Simulation summary

- HoB6 (Pm-3m): DFT (r2SCAN) free-carrier plasma frequency 6.01 eV, RMS Fermi velocity 11.0 ×10⁵ m/s, resistivity–mean free path product (ρλ) 15.7 ×10⁻¹⁶ Ω m²
- Sc4GaGeN2 (P-6m2): DFT (r2SCAN) free-carrier plasma frequency 3.92 eV, RMS Fermi velocity 4.65 ×10⁵ m/s, resistivity–mean free path product (ρλ) 15.7 ×10⁻¹⁶ Ω m², ħω_p,min 1.32 eV, plasma frequency along the direction where it is highest 4.71 eV, ρλ product along the best axis 11.1 ×10⁻¹⁶ Ω m²
- Y4SiTe2Se (P2/m): r2SCAN+rVV10 free-carrier plasma frequency 3.51 eV, RMS Fermi velocity 5.81 ×10⁵ m/s, resistivity–mean free path product (ρλ) 24.2 ×10⁻¹⁶ Ω m², ħω_p,min 2.83 eV, plasma frequency along the direction where it is highest 3.88 eV, ρλ product along the best axis 20.3 ×10⁻¹⁶ Ω m²
- MgMn6GaGe5 (Cm): DFT (r2SCAN) free-carrier plasma frequency 1.84 eV, RMS Fermi velocity 2.47 ×10⁵ m/s, resistivity–mean free path product (ρλ) 38.8 ×10⁻¹⁶ Ω m², ħω_p,min 1.63 eV, plasma frequency along the direction where it is highest 2.17 eV, ρλ product along the best axis 28.3 ×10⁻¹⁶ Ω m²
- Y2ScZrAs4 (P2/m): DFT (r2SCAN) free-carrier plasma frequency 3.98 eV, RMS Fermi velocity 7.81 ×10⁵ m/s, resistivity–mean free path product (ρλ) 24.5 ×10⁻¹⁶ Ω m², ħω_p,min 3.88 eV, plasma frequency along the direction where it is highest 4.08 eV, ρλ product along the best axis 23.6 ×10⁻¹⁶ Ω m²
- Sr4Ca3Sn3N2 (Cmmm): DFT (r2SCAN) free-carrier plasma frequency 1.20 eV, RMS Fermi velocity 4.75 ×10⁵ m/s, resistivity–mean free path product (ρλ) 172 ×10⁻¹⁶ Ω m², ħω_p,min 0.45 eV, plasma frequency along the direction where it is highest 1.61 eV, ρλ product along the best axis 97.0 ×10⁻¹⁶ Ω m²
- Ca6Rh2Sn (Immm): DFT (r2SCAN) free-carrier plasma frequency 1.92 eV, RMS Fermi velocity 3.19 ×10⁵ m/s, resistivity–mean free path product (ρλ) 49.1 ×10⁻¹⁶ Ω m², ħω_p,min 1.23 eV, plasma frequency along the direction where it is highest 2.59 eV, ρλ product along the best axis 31.7 ×10⁻¹⁶ Ω m²
- La8Ru3Ir2 (C2/m): DFT (r2SCAN) free-carrier plasma frequency 1.93 eV, RMS Fermi velocity 3.69 ×10⁵ m/s, resistivity–mean free path product (ρλ) 52.4 ×10⁻¹⁶ Ω m², ħω_p,min 1.79 eV, plasma frequency along the direction where it is highest 2.02 eV, ρλ product along the best axis 48.5 ×10⁻¹⁶ Ω m²
- YPt3Sb (I4mm): DFT (r2SCAN) free-carrier plasma frequency 3.60 eV, RMS Fermi velocity 5.03 ×10⁵ m/s, resistivity–mean free path product (ρλ) 19.4 ×10⁻¹⁶ Ω m², ħω_p,min 3.40 eV, plasma frequency along the direction where it is highest 3.98 eV, ρλ product along the best axis 17.5 ×10⁻¹⁶ Ω m²
- Ag2GaAl (C2/c): DFT (r2SCAN) free-carrier plasma frequency 6.84 eV, RMS Fermi velocity 10.9 ×10⁵ m/s, resistivity–mean free path product (ρλ) 12.0 ×10⁻¹⁶ Ω m², ħω_p,min 6.62 eV, plasma frequency along the direction where it is highest 7.00 eV, ρλ product along the best axis 11.6 ×10⁻¹⁶ Ω m²
- CaNi4B (P6/mmm): DFT (r2SCAN) free-carrier plasma frequency 3.16 eV, RMS Fermi velocity 3.20 ×10⁵ m/s, resistivity–mean free path product (ρλ) 17.2 ×10⁻¹⁶ Ω m², ħω_p,min 3.10 eV, plasma frequency along the direction where it is highest 3.27 eV, ρλ product along the best axis 17.1 ×10⁻¹⁶ Ω m²
- Y3InC3 (Pmma): DFT (r2SCAN) free-carrier plasma frequency 3.47 eV, RMS Fermi velocity 5.63 ×10⁵ m/s, resistivity–mean free path product (ρλ) 24.2 ×10⁻¹⁶ Ω m², ħω_p,min 2.26 eV, plasma frequency along the direction where it is highest 4.02 eV, ρλ product along the best axis 19.6 ×10⁻¹⁶ Ω m²
- TiV2Si6 (C222): DFT (r2SCAN) free-carrier plasma frequency 3.36 eV, RMS Fermi velocity 4.15 ×10⁵ m/s, resistivity–mean free path product (ρλ) 20.4 ×10⁻¹⁶ Ω m², ħω_p,min 3.12 eV, plasma frequency along the direction where it is highest 3.71 eV, ρλ product along the best axis 18.4 ×10⁻¹⁶ Ω m²
- Sn4SbTe3 (I4/mmm): r2SCAN+rVV10 free-carrier plasma frequency 4.07 eV, RMS Fermi velocity 6.44 ×10⁵ m/s, resistivity–mean free path product (ρλ) 21.5 ×10⁻¹⁶ Ω m², ħω_p,min 2.94 eV, plasma frequency along the direction where it is highest 4.53 eV, ρλ product along the best axis 17.3 ×10⁻¹⁶ Ω m²
- ScCrMn (Amm2): DFT (r2SCAN) free-carrier plasma frequency 1.04 eV, RMS Fermi velocity 0.99 ×10⁵ m/s, resistivity–mean free path product (ρλ) 48.7 ×10⁻¹⁶ Ω m², ħω_p,min 1.01 eV, plasma frequency along the direction where it is highest 1.11 eV, ρλ product along the best axis 46.7 ×10⁻¹⁶ Ω m²
- Nb4WGe3 (I4/mcm): DFT (r2SCAN) free-carrier plasma frequency 3.16 eV, RMS Fermi velocity 3.20 ×10⁵ m/s, resistivity–mean free path product (ρλ) 17.4 ×10⁻¹⁶ Ω m², ħω_p,min 2.89 eV, plasma frequency along the direction where it is highest 3.63 eV, ρλ product along the best axis 12.9 ×10⁻¹⁶ Ω m²
- Cu3GaTe4 (R3m): r2SCAN+rVV10 free-carrier plasma frequency 3.46 eV, RMS Fermi velocity 4.68 ×10⁵ m/s, resistivity–mean free path product (ρλ) 20.0 ×10⁻¹⁶ Ω m², ħω_p,min 2.73 eV, plasma frequency along the direction where it is highest 3.78 eV, ρλ product along the best axis 16.9 ×10⁻¹⁶ Ω m²
- VRuIr6 (P4/mmm): DFT (r2SCAN) free-carrier plasma frequency 6.27 eV, RMS Fermi velocity 5.15 ×10⁵ m/s, resistivity–mean free path product (ρλ) 6.95 ×10⁻¹⁶ Ω m², ħω_p,min 6.12 eV, plasma frequency along the direction where it is highest 6.35 eV, ρλ product along the best axis 6.85 ×10⁻¹⁶ Ω m²
- Y5Si4 (P2_1/c): DFT (r2SCAN) free-carrier plasma frequency 1.82 eV, RMS Fermi velocity 2.30 ×10⁵ m/s, resistivity–mean free path product (ρλ) 36.8 ×10⁻¹⁶ Ω m², ħω_p,min 1.47 eV, plasma frequency along the direction where it is highest 2.07 eV, ρλ product along the best axis 29.8 ×10⁻¹⁶ Ω m²
- Mg4WRh5 (P4/mmm): DFT (r2SCAN) free-carrier plasma frequency 5.11 eV, RMS Fermi velocity 5.31 ×10⁵ m/s, resistivity–mean free path product (ρλ) 10.5 ×10⁻¹⁶ Ω m², ħω_p,min 3.65 eV, plasma frequency along the direction where it is highest 5.70 eV, ρλ product along the best axis 8.41 ×10⁻¹⁶ Ω m²
- ZrPdAl (Cmcm): DFT (r2SCAN) free-carrier plasma frequency 4.55 eV, RMS Fermi velocity 4.52 ×10⁵ m/s, resistivity–mean free path product (ρλ) 12.2 ×10⁻¹⁶ Ω m², ħω_p,min 3.96 eV, plasma frequency along the direction where it is highest 5.34 eV, ρλ product along the best axis 9.59 ×10⁻¹⁶ Ω m²
- Y3BiSb2 (P-3m1): r2SCAN+rVV10 free-carrier plasma frequency 2.26 eV, RMS Fermi velocity 7.19 ×10⁵ m/s, resistivity–mean free path product (ρλ) 70.8 ×10⁻¹⁶ Ω m², ħω_p,min 2.23 eV, plasma frequency along the direction where it is highest 2.27 eV, ρλ product along the best axis 69.8 ×10⁻¹⁶ Ω m²
- Ba2Ga5Al3 (P-4m2): DFT (r2SCAN) free-carrier plasma frequency 3.66 eV, RMS Fermi velocity 7.10 ×10⁵ m/s, resistivity–mean free path product (ρλ) 28.4 ×10⁻¹⁶ Ω m², ħω_p,min 2.12 eV, plasma frequency along the direction where it is highest 4.23 eV, ρλ product along the best axis 22.1 ×10⁻¹⁶ Ω m²
- Ba6PtIn2O (Fm-3m): DFT (r2SCAN) free-carrier plasma frequency 2.04 eV, RMS Fermi velocity 3.48 ×10⁵ m/s, resistivity–mean free path product (ρλ) 44.8 ×10⁻¹⁶ Ω m², transport spin polarization -36 %
- ZrCuAl2 (R-3m): DFT (r2SCAN) free-carrier plasma frequency 3.20 eV, RMS Fermi velocity 5.07 ×10⁵ m/s, resistivity–mean free path product (ρλ) 26.0 ×10⁻¹⁶ Ω m², ħω_p,min 2.75 eV, plasma frequency along the direction where it is highest 3.40 eV, ρλ product along the best axis 23.3 ×10⁻¹⁶ Ω m²
- Na2Sn3Te6 (C2/m): r2SCAN+rVV10 free-carrier plasma frequency 3.05 eV, RMS Fermi velocity 5.37 ×10⁵ m/s, resistivity–mean free path product (ρλ) 30.5 ×10⁻¹⁶ Ω m², ħω_p,min 1.82 eV, plasma frequency along the direction where it is highest 3.51 eV, ρλ product along the best axis 23.5 ×10⁻¹⁶ Ω m²
- Mg3Au2 (P-3m1): DFT (r2SCAN) free-carrier plasma frequency 6.54 eV, RMS Fermi velocity 9.22 ×10⁵ m/s, resistivity–mean free path product (ρλ) 11.2 ×10⁻¹⁶ Ω m², ħω_p,min 6.07 eV, plasma frequency along the direction where it is highest 6.76 eV, ρλ product along the best axis 10.8 ×10⁻¹⁶ Ω m²
- KPt4Ge4 (I422): DFT (r2SCAN) free-carrier plasma frequency 3.22 eV, RMS Fermi velocity 7.49 ×10⁵ m/s, resistivity–mean free path product (ρλ) 35.6 ×10⁻¹⁶ Ω m², ħω_p,min 3.08 eV, plasma frequency along the direction where it is highest 3.50 eV, ρλ product along the best axis 29.8 ×10⁻¹⁶ Ω m²
- SrAu3Ge (I4mm): DFT (r2SCAN) free-carrier plasma frequency 4.50 eV, RMS Fermi velocity 6.74 ×10⁵ m/s, resistivity–mean free path product (ρλ) 17.3 ×10⁻¹⁶ Ω m², ħω_p,min 4.49 eV, plasma frequency along the direction where it is highest 4.53 eV, ρλ product along the best axis 17.3 ×10⁻¹⁶ Ω m²
- Fe4PdAl5 (P4/mmm): DFT (r2SCAN) free-carrier plasma frequency 3.34 eV, RMS Fermi velocity 3.46 ×10⁵ m/s, resistivity–mean free path product (ρλ) 16.4 ×10⁻¹⁶ Ω m², ħω_p,min 1.71 eV, plasma frequency along the direction where it is highest 3.91 eV, ρλ product along the best axis 11.9 ×10⁻¹⁶ Ω m²
- Au3GeBi (Imma): DFT (r2SCAN) free-carrier plasma frequency 5.44 eV, RMS Fermi velocity 8.86 ×10⁵ m/s, resistivity–mean free path product (ρλ) 15.5 ×10⁻¹⁶ Ω m², ħω_p,min 3.41 eV, plasma frequency along the direction where it is highest 6.27 eV, ρλ product along the best axis 11.9 ×10⁻¹⁶ Ω m²
- ScCoNiIn (F-43m): DFT (r2SCAN) free-carrier plasma frequency 3.83 eV, RMS Fermi velocity 4.83 ×10⁵ m/s, resistivity–mean free path product (ρλ) 16.8 ×10⁻¹⁶ Ω m²